Computed values

With LAK on r2SCAN geometries, we obtain for a Ga atom (bonded to 4 O; 2.46 Å from the defect) at an O vacancy with two H 2.7 and 4.2 Å away (charge +2; as one H on metal and a hydroxyl; the missing O was bonded to 3 Ga; the metals nearest to the vacant site are Ga at 2.0 Å, Ga at 2.1 Å, Ga at 2.4 Å, Ga at 2.8 Å and Ga at 3.4 Å) in amorphous Ga-Zn oxide (Ga:Zn = 5:1) (remark: such values missed their lab check; a learned potential made the glass; the sign means little, as η is near 1) a ⁷¹Ga NMR quadrupolar coupling parameter C_Q of -17.1 MHz.
Calculations on the S-Cd pair (S_N–Cd_Ga) in wurtzite gallium nitride (minimum-energy configuration at every charge state) with HSEsol (remark: not checked against measurements) yield a lowest principal value of the force dipole tensor at defect charge q = 0 (positive when it dilates the crystal) of 22.4 eV, an intermediate principal elastic dipole component, charge 0 (sign convention: positive = expansive) of 26.2 eV and a largest principal value of the elastic dipole tensor in charge state 0 (positive for lattice expansion) of 26.5 eV.
Calculations on an In atom (neighbours O at 2.06, 2.13, 2.14, 2.20 and 2.24 Å; nearest metal Ga at 3.05 Å; 2.21 Å from the defect) at an O vacancy (charge +2; the missing O was bonded to 1 In and 2 Ga; nearest metals Ga at 2.1 Å, In at 2.2 Å, Ga at 2.6 Å, Ga at 2.8 Å and In at 3.6 Å) in amorphous In-Ga oxide (In:Ga = 2:1) with LAK on r2SCAN geometries (remark: such values missed their lab check, which had only other elements; a learned potential made the glass; includes a lasting rearrangement of the glass; the sign means little, as η is near 1) yield a ¹¹⁵In quadrupolar coupling constant C_Q of -290 MHz and an EFG asymmetry parameter η of 0.91.
Calculations on an O atom (neighbours Zn at 2.12 Å (which has 5 O), In at 2.13 Å (5 O), In at 2.14 Å (5 O), In at 2.21 Å (5 O); 2.67 Å from the defect) at interstitial H (charge -1; as H on metal; nearest metals In at 1.9 Å, In at 1.9 Å, In at 3.2 Å, In at 3.2 Å and In at 3.5 Å) in a-InZnO (In:Zn = 5:1) with HSE06 on r2SCAN geometries (remark: such values missed their lab check; a learned potential made the glass; usually not the lowest form at this charge; includes a lasting rearrangement of the glass) yield a ¹⁷O quadrupole coupling C_Q (eQV_zz/h) of 3.00 MHz and an EFG asymmetry parameter η of 0.49.